Calculated properties

[RPBE//rev-vdW-DF2] HCl adsorbed on the (110) facet of Al3Ti with Al as the terminating layer (remark: the same calculation in rev-vdW-DF2 missed its lab check): adsorption energy E_ads (negative = bound) = -0.03 eV
[PBE0-D3(BJ)//ωB97X-D3(BJ)] the gas-phase ion-pair formation e⁻ + SbHMe2 → SbMe2⁺ + H⁻ + e⁻ (remark: not checked against measurements): thermochemical threshold at 0 K = 9.64 eV
[r²SCAN+rVV10] Hf0.5Zr0.5O2:Ge (Pca2₁, Ge on 6.25% of cation sites), (111) film, +1% biaxial strain, Hf15Zr15Ge2O64 SQS cell, homogeneous polarization switching via the tetragonal phase (remark: this method missed its lab check; the tetragonal structure is distorted; real films switch at far lower fields): intrinsic coercive field from max. dE/dP along the path, forward switching = 8.5 MV/cm, intrinsic coercive field from max. dE/dP along the path, backward switching = 8.4 MV/cm
[PBEsol ΔSCF on HSE06 geometries] HfO2 on GaN(0001), N atom (bonded to 4 Ga at 1.93 to 1.95 Å; 6.2 Å into the GaN from the interface at the N face (000-1) of GaN) in a stack (remark: atoms' shifts narrowly missed their lab check; one small model of the interface): nitrogen 1s binding energy minus its average over the interior of the GaN = -0.01 eV, nitrogen 1s binding energy shift excluding final-state effects, measured from the average line inside the GaN = -0.01 eV, final-state screening component of the N 1s XPS shift from the mean line in the bulk-like region of the GaN = 0.00 eV
[RPBE-D3//r²SCAN+rVV10] MoOCl4 adsorbate on a hydroxylated monoclinic HfO2(-111) surface with terminal and bridging OH coverages of 2.3 and 2.3 per nm², respectively, not dissociated, surface concentration 0.76E14 cm-2 (remark: not checked against measurements; partly dissociated, with a bond stretched by over 18%; a bond of the surface opens): adsorption energy (negative if bound) = -2.20 eV
[HSE06 on r²SCAN geometries] InGaZnO4 in a low-density amorphous state at 5.24 g/cm³, Ga atom (bonded to 4 O at 1.79 to 1.86 Å), quenched, defect-free, sample ID 5 (remark: such values missed their lab check; a learned potential made the glass): ⁷¹Ga quadrupolar coupling constant C_Q = 15.2 MHz
[detailed balance with unit sticking on RPBE//rev-vdW-DF2] Al(N(CH3)2)Br2(ads) on Al3Ta(110) with outermost Al layer (remark: the same calculation in rev-vdW-DF2 missed its lab check on binding energies): log10(kd/s⁻¹) for desorption at 200 °C = 2.8, log10(kd/s⁻¹) for desorption at 300 °C = 5.5, log10(kd/s⁻¹) for desorption at 400 °C = 7.4
[r²SCAN on r²SCAN+rVV10 geometries] free-standing (011) slab of polar orthorhombic (Pca21) ZrO2 with 6 cation layers, polarization along c, 1 OH⁻ adsorbed on the positive surface and 1 H⁺ on the negative surface per 38 Å² cell (remark: not checked against measurements; rough, as the bare film leaves this phase): E_ads per charge pair put on the faces of the bare film by taking up H2O (negative if favourable) = -0.573 eV
[PBEsol] Mo self-diffusion along the Σ5 (001) twist grain boundary in bcc Mo (remark: the same calculation in r2SCAN missed its lab check): formation energy of a Mo vacancy, E_f^vac = 1.48 eV, self-interstitial formation energy E_f^SIA of Mo = 2.05 eV
[RPBE] Σ25 [11-2](534) symmetrical tilt grain boundary in face-centered cubic aluminum (remark: the same calculation in r2SCAN missed its lab check): γGB = 0.463 J m⁻²
[LDA] 8-formula-unit anatase TiO2 supercell with 1 Hf substituted for Ti, (101) epilayer, in-plane biaxial strain 0%, space group P-42m, anatase prototype axes, monodomain, strain clamped, T = 0 K (remark: the same calculation in r2SCAN+rVV10 missed its lab check; r2SCAN+rVV10 missed a lab check of how strain shifts anatase's soft mode): out-of-plane induced polarization at 1 MV/cm (softer sense) = 4.82 μC cm⁻², energy-storage density W at 1 MV/cm normal to the film in the softer sense = 2.38 J/cm³
[ωB97X-D3(BJ)] gaseous AsH(OMe)⁺, singlet, cation of: hydrido(methoxo)arsenic: arsenic–hydrogen distance (centre to ligand) = 1.536 Å, r(As-O) = 1.674 Å, angle between the As–H and As–O bonds = 97 degrees
[binary-encounter-Bethe (BEB) theory on Hartree-Fock orbitals with an ωB97M-V threshold] gaseous Si(SiMe3)F2, name: difluoro(trimethylsilyl)silicon (remark: not checked against measurements): total electron-impact ionization cross section at 50 eV = 14.7 Å², total electron-impact ionization cross section at 70 eV = 15.8 Å², total electron-impact ionization cross section at 100 eV = 15.6 Å², total electron-impact ionization cross section at 200 eV = 12.6 Å², total electron-impact ionization cross section at 500 eV = 7.50 Å², total electron-impact ionization cross section at 1000 eV = 4.58 Å²
[RPBE on rescaled PBEsol geometries] MoSi2, step along [001] on the (110) surface, C11b structure, unreconstructed, one layer high, from the vicinal (310) surface with terraces 4.5 Å wide (remark: such dipoles came out smaller than the few measured ones): electric dipole moment of one repeat length of step (positive for work function change ΔΦ < 0) = -0.428 D
[r²SCAN-D4/SMD//B3LYP-D4] Si–N bond scission in aqueous Si(OH)3-NHCH3, a molecular model of SiCN, by H2O with the aid of H3PO4, 3 additional explicit water molecules, 1 M etchant, associative mechanism (remark: this method missed its lab check; ωB97M-V's Si-N barriers are far below those from measured etch rates): Gibbs free energy of activation ΔG‡ at 25 °C for the greatest climb from the reactants or any previously reached minimum (whether or not on the path) = 37.9 kJ mol⁻¹, log10 of the Eyring rate constant per bond (s⁻¹) at 25 °C and 1 M etchant = 6.2
[r2SCAN] α-quartz GeO2 (P3121), S on O's site, charge 0: Bader effective charge of an individual Ge atom at a distance of 3.4 Å from the defect center = 2.51 e, Bader effective charge of an individual O atom at a distance of 3.5 Å from the defect center = -1.26 e
[harmonic transition-state theory on r²SCAN+rVV10//rev-vdW-DF2] reaction Ru(CH3NC(CH3)NCH2)* → Ru* + CH3NC(CH3)NCH2* on Ru/Si-terminated CsCl-type RuSi(110) (remark: the same calculation in rev-vdW-DF2 missed its lab check on barriers; the saddle is mainly another motion than the bond's breaking): decadic logarithm of the forward rate coefficient in s⁻¹ at 200 °C = -1.2, decadic logarithm of the forward rate coefficient in s⁻¹ at 300 °C = 1.5, decadic logarithm of the forward rate coefficient in s⁻¹ at 400 °C = 3.4, log10 of the reverse rate coefficient in s⁻¹ per surface site at 300 °C, for unit coverages of the reacting species = 6.7
[ωB97M-V/C-PCM//B3LYP-D4] aqueous cleavage of the Si-N bond of Si(NHSiH3)2F-NHSiH3 (a cluster model of silicon nitride) by water (helped by NH4⁺), 3 additional explicit water molecules, 1 M etchant, associative mechanism (remark: this method missed its lab check): Gibbs energy change from the separated reactants to the fifth intermediate (adduct) at 25 °C = 28.3 kJ mol⁻¹, ΔG‡ of TS4 (Si–N bond scission) measured from the separated reactants at 25 °C = 33.1 kJ mol⁻¹, Gibbs free energy change from the separated reactants to the product complex at 25 °C = -9.9 kJ mol⁻¹
[transition-state theory with Eckart tunneling on ωB97M-V//ωB97X-D3(BJ)] gas-phase ligand exchange Mo(N(CH3)2)4 + SiH2Cl2 → Mo(N(CH3)2)3Cl + SiH2ClN(CH3)2 (remark: not checked against measurements): decadic logarithm of the fraction of reactive collisions in the infinite-pressure limit at 100 °C = -9.4, decadic logarithm of the fraction of reactive collisions in the infinite-pressure limit at 200 °C = -8.7, decadic logarithm of the fraction of reactive collisions in the infinite-pressure limit at 300 °C = -8.2, decadic logarithm of the fraction of reactive collisions in the infinite-pressure limit at 400 °C = -7.8
[r²SCAN-D4//ωB97X-D3(BJ)] gaseous ReI4, name: rhenium tetraiodide (remark: not checked against measurements; probably a little low, as the bonds to iodine come out too short): vertical first electron affinity = 2.50 eV, vertical detachment energy of the anion = 3.64 eV
[PBEsol ΔSCF on HSE06 geometries] a-HfO2/a-SiO2 stack, O atom (bonded to 1 H at 0.96 Å, 1 Si at 1.71 Å and 1 Hf at 2.24 Å; bonded to the added H; 1.8 Å into the amorphous SiO2 from the interface) at interstitial H (charge +1; 2.3 Å into the amorphous SiO2 from the interface) in a stack (remark: atoms' shifts narrowly missed their lab check; one small model of the interface; includes a wider rearrangement of the stack; atoms move off their sites; includes this model's interface dipole): O 1s XPS peak shift toward higher binding energy from the average position inside the amorphous HfO2 before the defect is introduced = 3.36 eV, O 1s binding energy shift due to initial-state effects, relative to the line averaged over the interior of the amorphous HfO2 before the defect is introduced = 1.86 eV, O 1s final-state shift, referenced to the mean peak position in the interior of the pristine amorphous HfO2 = 1.50 eV
[RPBE on r²SCAN+rVV10 geometries] a shorted capacitor of tetragonal (P4mm) BaTiO3 (001) between Ni-ended NiAl(001) electrodes, 17 cation planes thick, ending in TiO2, CsCl-type NiAl strained to fit the film, abrupt single-domain model (remark: the same calculation in r2SCAN+rVV10 missed its lab check; carriers spilled into the film in r2SCAN+rVV10, so barriers and fields reflect a pinned band edge, not the interface; includes any change in the interface's bonding): Φn(P away from electrode) − Φn(P toward electrode) = 0.33 eV
[HSE06 on r²SCAN+rVV10 geometries] an antiparallel bilayer of PtSe2 in AbC AcB stacking, at -4% biaxial strain, sites lettered from the bottom, anions in capitals (remark: not checked against measurements): zone-center VBM energy with the top-side vacuum level set to zero = -5.593 eV, layer 1 contribution to the VBM (layers counted from the bottom) = 79 %, layer 2 contribution to the VBM (layers counted from the bottom) = 21 %, conduction band edge at a fraction 0.73 of the path from Γ to K with respect to the vacuum level above the slab = -4.295 eV, fraction of the CBM probability density in layer 1 from the bottom = 36 %, fraction of the CBM probability density in layer 2 from the bottom = 64 %
[B3LYP-D4/C-PCM] first TS of the aqueous SiF3-OSiF3 + HF reaction (Si-O bond breaking, cluster model of SiO2), 3 further explicit waters, etchant at 1 mol/L, associative path; at this point: Si-F forms and 2 H transfers: Si–O(leaving group) distance = 1.607 Å, magnitude of the imaginary frequency ν‡ = 164 cm⁻¹, length of the forming Si–F bond = 2.391 Å, angle between the forming bond and the leaving-group bond = 78 degrees
[LDA on r²SCAN+rVV10 geometries] unsupported (101) slab of rutile SnO2 (space group P42/mnm) containing 6 cation layers, NH3 uptake: 1 per 27 Å² per face (remark: not checked against measurements; sensitive to the arrangement of H): absolute electrostatic potential energy difference between the vacuum regions on either side of the slab = 0.00 eV
[HSE06] 4H-SiC (P63mc), Be on Si's site, in its lowest form at each charge (remark: not checked against measurements): change in charged-state formation energy at EF = VBM, q = -1, hydrostatic ΔV/V = -1.5% = -5 meV, change in charged-state formation energy at EF = VBM, q = -1, hydrostatic ΔV/V = +1.5% = -2 meV, formation enthalpy change of the defect in charge state -1 with -2% equibiaxial strain in the (001) plane, Fermi energy at the valence-band edge = -153 meV, formation enthalpy change of the defect in charge state -1 with +2% equibiaxial strain in the (001) plane, Fermi energy at the valence-band edge = -121 meV, formation enthalpy change of the defect in charge state -1 with uniaxial loading along [100] to -1% strain, preferred orientation, Fermi energy at the valence-band edge = -88 meV, formation enthalpy change of the defect in charge state -1 with uniaxial loading along [100] to +1% strain, preferred orientation, Fermi energy at the valence-band edge = -48 meV
[harmonic transition-state theory on r²SCAN+rVV10//rev-vdW-DF2] reaction (Cp)* → cyclo[CCHCHCHCH]* + H* on Al-terminated θ-CuAl2(001) (remark: the same calculation in rev-vdW-DF2 missed its lab check on barriers; a much lower path may exist): decadic logarithm of the forward rate coefficient in s⁻¹ at 200 °C = 0.6, decadic logarithm of the forward rate coefficient in s⁻¹ at 300 °C = 2.6, decadic logarithm of the forward rate coefficient in s⁻¹ at 400 °C = 4.0, log10 of the reverse rate coefficient in s⁻¹ per surface site at 300 °C, for unit coverages of the reacting species = 1.1
[PBE0-D3(BJ)//ωB97X-D3(BJ)] gas-phase reaction SiCl(CH3)3 + Si(NH2)(OSiH3)3 → Si(CH3)3(NHSi(OSiH3)3) + HCl, second reactant: a molecular model of an amino group on oxide; surface modeled: silicon oxynitride (remark: not checked against measurements): reaction enthalpy ΔHr (298 K) = 35.4 kJ mol⁻¹
[r²SCAN+rVV10] HfCp2Cl2 adsorbed on bare Co(0001), not dissociated, surface concentration 1.19E14 cm-2: min. d(Hf–Co), adsorbate Hf to surface Co = 3.04 Å, min. d(Cl–Co), adsorbate Cl to surface Co = 2.40 Å, maximum adsorption-induced Hf–Cl bond length change = 0.281 Å, maximum adsorption-induced Hf–C bond length change = 0.055 Å, maximum adsorption-induced C–C bond length change = -0.016 Å
[r²SCAN+rVV10//rev-vdW-DF2] NH2 adsorbed on Rh(111) with a precoverage of 4.0 NH nm⁻², cell cross-section 1.01 nm^2 (remark: the same calculation in rev-vdW-DF2 missed its lab check on clean surfaces; the slab's lower magnetic state isn't used): ΔE_form (ref. NH3(g) and H2(g)) = -0.35 eV, adsorption energy difference from the bare surface (positive if weaker) = 0.22 eV
[harmonic transition-state theory on RPBE//rev-vdW-DF2] elementary step Si2H6_ad → 2 SiH3_ad on Ru(0001) with a Si precoverage of 11.8 × 10¹⁴ atoms/cm², cell cross-section 1.02 nm^2 (remark: the surface itself rearranges; the layer rearranges into a lower form than its reference; the layer has a lower arrangement that the search missed; a lower path, on which other bonds change too, may exist): log10 of the reverse rate coefficient in s⁻¹ per surface site at 300 °C, for unit coverages of the reacting species = -9.8
[r2SCAN] amorphous In-Ga-Zn oxide (In:Ga:Zn = 5:1:3), In atom (bonded to 5 O; 3.46 Å from the defect) at an O vacancy holding two H (charge 0; as two H on metals; the missing O was bonded to 3 In and 1 Zn; nearest metals In at 2.0 Å, In at 2.5 Å, Zn at 2.5 Å, In at 2.7 Å and In at 2.8 Å) (remark: such values missed their lab check, which had only other elements; a learned potential made the glass; includes a lasting rearrangement of the glass): quadrupole coupling constant C_Q of ¹¹⁵In = -177 MHz, quadrupolar asymmetry parameter ηQ = 0.35